DFT results

formula  symmetry  case  method  result
AlPdTi  P63/mmc, No. 194  +2% biaxial strain in the (0001) plane  PET-OMAD-S (machine-learned potential)  strain energy Es 11.04 meV/atom; average of the two in-plane principal stresses (tension taken as positive) 5.715 GPa
AlInS3  R3m, No. 160  +1.5% biaxial strain in the (0001) plane  rev-vdW-DF2  strain energy Es 3.763 meV/atom; average of the two in-plane principal stresses (tension taken as positive) 1.847 GPa
InB4NAs4  R3m  +2.4% biaxial strain in the (10-10) plane, other dimensions held  MACE-MPA-0 (machine-learned potential)  strain energy Es 13.50 meV/atom; average of the two in-plane principal stresses (tension taken as positive) 5.793 GPa
Zn6SeSTe4  I222, No. 23  -1.6% biaxial strain in the (010) plane  r²SCAN  strain energy Es 4.433 meV/atom; average of the two in-plane principal stresses (tension taken as positive) -1.923 GPa
zinc-blende BeS  F-43m  +2% uniaxial strain along [001]  GGA-PBEsol  strain energy Es 2.037 meV/atom; uniaxial stress (tension positive) 2.508 GPa
AlSc2F9  P-3m1, No. 164  -0.8% biaxial strain in the (0001) plane  r2SCAN+D3(BJ)-ATM  strain energy Es 0.694 meV/atom; average of the two in-plane principal stresses (tension taken as positive) -0.952 GPa
InN  F-43m  +2.4% uniaxial strain along [111], other dimensions held  r²SCAN  strain energy Es 6.600 meV/atom; uniaxial stress (tension positive) 5.880 GPa
B3 BeSe  -  -1.5% biaxial strain in the (001) plane  r2SCAN-L  strain energy Es 3.619 meV/atom; average of the two in-plane principal stresses (tension taken as positive) -2.255 GPa
rhombohedral NbKO3  -  -0.5% biaxial strain in the (10-10) plane  r²SCAN  strain energy Es 0.234 meV/atom; average of the two in-plane principal stresses (tension taken as positive) -0.609 GPa
Li2AlIrO4  P2/m  +2% biaxial strain in the (100) plane, other dimensions held  r2SCAN+SOC  strain energy Es 9.849 meV/atom; average of the two in-plane principal stresses (tension taken as positive) 8.473 GPa
lonsdaleite Ge  -  -1% uniaxial strain along [1-100]  rSCAN  strain energy Es 0.941 meV/atom; uniaxial stress (tension positive) -1.379 GPa
Bi6In3CaSr2  C2/m, No. 12  +4.5% shear strain between [001] and [010]  PET-OMat-S (machine-learned potential)  strain energy Es 2.346 meV/atom; shear stress σs 0.527 GPa
LaAuSe2  C2/m  -3% biaxial strain in the (001) plane  optB86b-vdW  strain energy Es 8.725 meV/atom; average of the two in-plane principal stresses (tension taken as positive) -1.574 GPa
Sr2SiF8  C2/m, No. 12  +1% uniaxial strain along [001]  SevenNet-l3i5 (machine-learned potential)  strain energy Es 0.459 meV/atom; uniaxial stress (tension positive) 0.984 GPa
Rh3RuMo2Si2  I4mm, No. 107  -1.6% uniaxial strain along [110]  MACE-MPA-0 (machine-learned potential)  strain energy Es 4.163 meV/atom; uniaxial stress (tension positive) -6.228 GPa
CaRbCsCl4  I4mm, No. 107  +1.2% biaxial strain in the (001) plane  LDA  strain energy Es 1.664 meV/atom; average of the two in-plane principal stresses (tension taken as positive) 0.695 GPa
CuFr5O2Te  P4/mmm, No. 123  -3% biaxial strain in the (110) plane, other dimensions held  GGA-PBEsol  strain energy Es 11.26 meV/atom; average of the two in-plane principal stresses (tension taken as positive) -1.695 GPa
2H delafossite AlAgO2  -  +1.12% shear strain between [11-20] and [0001]  GGA-PBEsol  strain energy Es 0.080 meV/atom; shear stress σs 0.221 GPa
tetragonal perovskite PbBaO3  -  +1% biaxial strain in the (100) plane  GGA-PBEsol  strain energy Es 1.835 meV/atom; average of the two in-plane principal stresses (tension taken as positive) 1.849 GPa
Zn2Ag4Si2Se3S5  P1, No. 1  +3% uniaxial strain along [100]  GGA-PBEsol  strain energy Es 5.231 meV/atom; uniaxial stress (tension positive) 2.641 GPa
CuAu-ordered InCuS2  -  +3% biaxial strain in the (100) plane  BEEF-vdW  strain energy Es 12.95 meV/atom; average of the two in-plane principal stresses (tension taken as positive) 3.103 GPa
AlCuS2  P63/mmc, No. 194  +2.4% uniaxial strain along [11-20]  MACE-MPA-0+D3(BJ) (machine-learned potential)  strain energy Es 2.935 meV/atom; uniaxial stress (tension positive) 2.179 GPa
TiNBr  R-3m  -3% uniaxial strain along [11-20]  vdW-DF-cx  strain energy Es 6.757 meV/atom; uniaxial stress (tension positive) -4.514 GPa
Pt2Ti2S3Se5  Pm, No. 6  +2.25% uniaxial strain along [001], other dimensions held  r2SCAN+D3(BJ)  strain energy Es 0.862 meV/atom; uniaxial stress (tension positive) 0.615 GPa
SnGeSi  P3m1, No. 156  -1% biaxial strain in the (0001) plane  GFN1-xTB (tight binding)  strain energy Es 1.855 meV/atom; average of the two in-plane principal stresses (tension taken as positive) -1.078 GPa
AlIn3NP3  Cm, No. 8  +5.4% shear strain between [001] and [010]  GGA-PBEsol  strain energy Es 7.446 meV/atom; shear stress σs 2.115 GPa
Al2InP2As  I-4m2, No. 119  -3% biaxial strain in the (110) plane  r2SCAN+D4  strain energy Es 15.99 meV/atom; average of the two in-plane principal stresses (tension taken as positive) -3.869 GPa
ordered Ga0.875Al0.125S  P3m1, No. 156  +0.5% uniaxial strain along [11-20]  r2SCAN+rVV10  strain energy Es 0.188 meV/atom; uniaxial stress (tension positive) 0.558 GPa
K2NiF4-type Ca2SiO4  I4/mmm  +1% biaxial strain in the (100) plane  r2SCAN+D4  strain energy Es 2.221 meV/atom; average of the two in-plane principal stresses (tension taken as positive) 3.331 GPa
AlZnPS  R3m, No. 160  +1% biaxial strain in the (10-10) plane  GGA-PBEsol  strain energy Es 1.626 meV/atom; average of the two in-plane principal stresses (tension taken as positive) 1.507 GPa
normal spinel Al2MgO4  -  +1.6% uniaxial strain along [110]  PET-MAD-S 1.6 (machine-learned potential)  strain energy Es 1.966 meV/atom; uniaxial stress (tension positive) 4.214 GPa
MgZnPb2As4  I-4  -1.2% uniaxial strain along [100]  HSE  strain energy Es 0.795 meV/atom; uniaxial stress (tension positive) -0.662 GPa